Simulation summary

optB86b-vdW gives ordered InAs₀.₅P₀.₅ (space group Cm) (remark: doubtful: it includes the strain energy of another functional's geometry) a mixing energy relative to InP and InAs in the P63mc structure of 6.359 meV atom⁻¹.